First-principles data

| compound | space group | case | theory | remark | distance between K and its nearest neighbor N in the +1 charge state [Å] | K displacement from the ideal lattice site, charge state +1 [Å] | distance between K and its nearest neighbor N in the 0 charge state [Å] | K displacement from the ideal lattice site, charge state 0 [Å] |
|---|---|---|---|---|---|---|---|---|
| h-BN | P63/mmc | substitutional K on the B site | r²SCAN+rVV10 | this charge state isn't settled | 2.52 | 1.35 | 2.50 | 1.45 |